First-principles data

## c-BN, C-for-N substitution, charge 0, spin 1/2, about C3v symmetry, nucleus: B with 4 N at 1.56 Å, 3.88 Å from the atom with the most spin, mean of 3 alike
HSE06 hybrid DFT results
remark: in a test radical the isotropic part was over 25% off the all-electron value
boron-11 hyperfine tensor eigenvalue closest to zero: -0.19 MHz
intermediate-magnitude principal value of the ¹¹B hyperfine tensor: -0.24 MHz
largest-magnitude principal value of the ¹¹B hyperfine tensor: 2.47 MHz
part of the ¹¹B hyperfine constant a_iso due to core-electron spin polarization: -0.40 MHz